## O diffusion in θ-CuAl₂ toward the Al-terminated (001) surface, the most weakly bound atom of an adsorbed layer of 5.5 O atoms/nm² (4 per cell), with the others left on the surface, from its most stable site 2.15 to 5 Å deep to that up to 2.15 Å deep
BEEF-vdW on rescaled rev-vdW-DF2 geometries results
remark: not checked against measurements; not the effective barrier, as the route passes a lower minimum that would trap the atom
energy of the saddle point relative to the starting site, without zero-point energy: 1.29 eV

## inward hopping of P atoms at the stepped (211) facet of Ir, 1.4 P atoms/nm², from its most stable site up to 2.15 Å deep to that 2.15 to 4.3 Å deep
BEEF-vdW on rescaled rev-vdW-DF2 geometries results
remark: not checked against measurements; a host atom moved far off its site; metastable, as a structure with a displaced host atom lies lower; the saddle leads to a state with a displaced host atom; not the effective barrier, as the route passes a lower minimum that would trap the atom
energy of the saddle point relative to the starting site, without zero-point energy: 2.64 eV